DFT-PBEsol run on Ta3HfO8 (space group I4/mmm) finished: volume = 10.3 Å³ per atom